{"formula": "SnPt2SSe5", "sg": "P3m1", "xc": "r2SCAN+rVV10", "electronic DOS in a window of about ±0.2 eV centered on the Fermi energy [states/eV per atom]": 0.092}
{"formula": "NbTa2Fe3", "sg": "P4/mmm", "xc": "WC", "electronic DOS in a window of about ±0.2 eV centered on the Fermi energy [states/eV per atom]": 0.815, "spin polarization near the Fermi level [%]": 64.62, "max. atomic spin moment m_s [Bohr magnetons]": 1.198}
{"formula": "Ir2O2BrCl3", "sg": "C2", "xc": "LDA", "electronic DOS in a window of about ±0.2 eV centered on the Fermi energy [states/eV per atom]": 0.641}
{"formula": "Y2AsBi", "sg": "P4/mmm", "xc": "LDA (VWN)+SOC", "electronic DOS in a window of about ±0.2 eV centered on the Fermi energy [states/eV per atom]": 0.120}
{"formula": "Zr2GaB", "sg": "R-3m", "case": "under biaxial strain of -0.5% in the (11-20) plane", "xc": "MS0", "electronic DOS in a window of about ±0.2 eV centered on the Fermi energy [states/eV per atom]": 0.432, "mean Fermi velocity ⟨v_F⟩ [10⁵ m/s]": 5.041}
{"formula": "Ca2Pd4As3Sb", "sg": "P-4m2", "xc": "N12", "electronic DOS in a window of about ±0.2 eV centered on the Fermi energy [states/eV per atom]": 0.487}
{"formula": "FeCo2Pt4Ni", "sg": "P2/m", "xc": "PBEsol", "electronic DOS in a window of about ±0.2 eV centered on the Fermi energy [states/eV per atom]": 1.146, "spin polarization near the Fermi level [%]": -56.71, "max. atomic spin moment m_s [Bohr magnetons]": 2.864}
{"formula": "Hf3Zr3N2", "sg": "R32", "xc": "LAK", "electronic DOS in a window of about ±0.2 eV centered on the Fermi energy [states/eV per atom]": 0.655}
{"formula": "Co2Pd2Ni3", "sg": "Cm", "xc": "PBEsol", "electronic DOS in a window of about ±0.2 eV centered on the Fermi energy [states/eV per atom]": 1.130, "spin polarization near the Fermi level [%]": -75.73, "max. atomic spin moment m_s [Bohr magnetons]": 1.887}
{"formula": "LaYNi2Ge4", "sg": "Amm2", "case": "under biaxial strain of +1.5% in the (001) plane", "xc": "BLYP", "electronic DOS in a window of about ±0.2 eV centered on the Fermi energy [states/eV per atom]": 0.463}
{"formula": "AgAuS2", "sg": "C2/m", "xc": "r2SCAN+rVV10", "electronic DOS in a window of about ±0.2 eV centered on the Fermi energy [states/eV per atom]": 0.096}
{"formula": "MoTe2", "case": "sheet, in-plane ε_xx = ε_yy = +0.8%", "xc": "AM05", "electronic DOS in a window of about ±0.2 eV centered on the Fermi energy [states/eV per atom]": 0.215, "elastic strain energy [meV/atom]": 1.724, "mean in-plane stress (σ_xx + σ_yy)/2 (negative in compression) [N/m]": 0.967}